formula; space group; system; functional; remark; result; observed
TiTcCo2; Fm-3m; -; GGA-PBE; -; volume 13.2 Å³ per atom; -
LuRu2B6; Immm, No. 71; -; GGA-PBE; -; "density 8.28 g/cm³; energy above competing phases 145 meV/atom; cohesive energy 6.50 eV/atom; states at Fermi level 0.31 per eV per atom"; -
Nb3MnCo4B2; P4/mbm; -; r²SCAN; -; net moment 0.39 μB per atom; -
ThRh2B2; Fddd; -; r²SCAN; -; energy of formation -0.71 eV per atom; -
LaPd3B2; P6/mmm, No. 191; -; r²SCAN; the magnetic order is undecided; "largest atomic moment 0.18 μB; magnetisation 0.05 T; size of the spin polarisation at Fermi level 0.0 %; lead of parallel spins over the best other order 0.0 meV per magnetic atom"; -
zircon-type terbium vanadate; -; -; GGA-PBE; -; energy of formation -3.05 eV per atom; -
Cs2WCl4F2; I4/mmm, No. 139; -; r2SCAN+rVV10; -; energy of formation -2.11 eV per atom; -
Y(BH4)Br2; I222, No. 23; -; G0W0 with the Bethe-Salpeter equation (from r2SCAN); estimated for the indirect exciton, with the direct one at 5.00 eV; calculated optical gap by G0W0 and the Bethe-Salpeter equation 4.78 eV; -
CsIn4Br5; I4/mmm, No. 139; -; HSEsol; -; calculated band gap 2.11 eV; -
CoMnFe4O8; F-43m, No. 216; -; r2SCAN+U; -; "density 5.05 g/cm³; energy above competing phases 6 meV/atom"; Mn0.5Co0.5Fe2O4 (alloy, spinel, Fd-3m): density = 5.18 g/cm³ (powder, X-ray density, ball milled from metal oxides, minor impurity phase, X-ray diffraction)
HfMoTe2S2; P3m1, No. 156; -; r²SCAN; -; "lowest plasma frequency of any direction 0.03 eV; highest plasma frequency of any direction 0.43 eV; root-mean-square Fermi velocity 1.38 10⁵ m/s; resistivity times mean free path 606.5 10⁻¹⁶ Ω m²; resistivity times mean free path, along the best axis 406.3 10⁻¹⁶ Ω m²; spin polarisation of the current, negative for the minority spin 0.0 %"; -
sodium cobalt oxide (NaCoO2); Fd-3m, No. 227; -; HSE; -; calculated band gap 4.18 eV; -
ordered Sn0.5Ge0.5S; Pmc2_1, No. 26; -; r2SCAN+rVV10; -; net moment 0.00 μB per atom; -
Cs2TlGdO4; R-3m, No. 166; -; r²SCAN; -; "largest atomic moment 6.87 μB; magnetisation 0.00 T; lead of parallel spins over the best other order -4 meV per magnetic atom"; -
ordered ZnSe0.25S0.75; P-43m, No. 215; -; r2SCAN+rVV10; -; net moment 0.00 μB per atom; -
La2AsTe; R-3m; no spin; r²SCAN; -; "density 6.24 g/cm³; cohesive energy 5.15 eV/atom; states at Fermi level 0.45 per eV per atom"; -